We ran r2SCAN on Sc2MgAu4Ga (R-3m, rhombohedral) and found that its Vzz at the Sc nucleus is 0.23 ×10²¹ V/m², its asymmetry parameter of the electric field gradient at Sc is 0.00, its absolute value of eQV_zz/h at the scandium nucleus is 1.23 MHz, its highest Sc NQR frequency is 0.264 MHz, its Vzz at the Mg nucleus is -0.29 ×10²¹ V/m² and its asymmetry parameter of the electric field gradient at Mg is 0.00.
When Pd2Ag2Bi (C2/m, monoclinic) is calculated with r2SCAN, the atomic volume is 18.1 A^3/atom.
When Ni2W(CN)8 (I4/mcm) is calculated with r2SCAN, the basal-plane hole effective mass is 2.4 m0 and the c-axis hole mass mh,c is 1.2 m0.
We ran r2SCAN+rVV10 on PtC4N2H16Cl6 (Immm, orthorhombic) and found that its average net Bader charge per N atom is -1.10 e, its average net Bader charge per H atom is 0.18 e, its average net Bader charge per Pt atom is 1.08 e, its average net Bader charge per C atom is 0.27 e and its average net Bader charge per Cl atom is -0.46 e.